Calculations on a Ga atom (bonded to 4 O at 1.81 to 1.86 Å) in amorphous InGaZnO4 of low density (5.24 g/cm³) (defect-free, quenched sample 7) with r2SCAN meta-GGA (remark: such values missed their lab check; a learned potential made the glass) yield a ⁷¹Ga QCC (C_Q) of 11.5 MHz and an asymmetry parameter η of the electric field gradient tensor of 0.71.